VKBrCl5 (Imm2, no. 44); r2SCANh (remark: doubtful: it includes the strain energy of another functional's geometry); mixing enthalpy with respect to F-43m KVCl6 and F-43m KVBr6 0.940 meV per atom